Simulation summary

Calculations on the (100) surface of ScPd2Cu (I4/mmm) (10.1 Å film) with MACE-MPA-0 (machine-learned potential) yield a surface energy of 1.44 J/m2.
Calculations on the (110) surface of PdNiZnIn (F-43m) (8.7 Å film) with HSE06 (remark: doubtful: it includes the strain energy of another functional's geometry) yield a surface energy of 1.11 J/m2.
Calculations on the (100) surface of PdTi2Ge2 (P4/mbm) (12.8 Å film) with LDA (remark: doubtful: it includes the strain energy of another functional's geometry) yield a surface energy of 2.09 J/m2.
With r²SCAN+rVV10, we obtain for the (110) surface of Ta2Nb2Mn (I4/mmm) (8.9 Å film) a surface energy of 2.81 J/m2.
With PBEsol, we obtain for the (001) surface of MgIrO4 (P21/c) (5.0 Å film) a surface energy of 1.29 J/m2.
With LDA, we obtain for the (100) surface of Ti4CoCu3 (I4mm) (6.4 Å film) (remark: doubtful: it includes the strain energy of another functional's geometry) a surface energy of 2.07 J/m2.
With PBEsol, we obtain for the (11-20) surface of Co2Ag3Cu (P3m1) (5.4 Å film) a surface energy of 1.32 J/m2.
With LDA, we obtain for the (110) surface of Zr4NiZn3 (P4/mmm) (11.5 Å film) (remark: doubtful: it includes the strain energy of another functional's geometry) a surface energy of 1.90 J/m2.